Computed values

rock salt HfN was studied in DFT (LDA), where its stiffness matrix element C44 equals 126.8 GPa, its Hill-averaged Poisson ratio equals 0.259, its aggregate compressional wave velocity V_P equals 6.143 km s⁻¹, its transverse wave speed c_T in a polycrystalline solid equals 3.506 km s⁻¹ and its θ_D from elastic constants equals 519.3 K. When HfN (Fm-3m) is measured, the C44 is 150 GPa (rock salt), the Poisson's ratio is 0.25 (cubic) and the Debye temperature is 291 K (NaCl type, 298 K, diffraction, X-ray Debye-Waller factors).
Within DFT-PBEsol, WSeO6 (P4mm) is found to have a stiffness matrix element C44 of 39.81 GPa, a Hill-averaged Poisson ratio of 0.231, an aggregate compressional wave velocity V_P of 5.796 km s⁻¹, a transverse wave speed c_T in a polycrystalline solid of 3.428 km s⁻¹ and a θ_D from elastic constants of 480.9 K.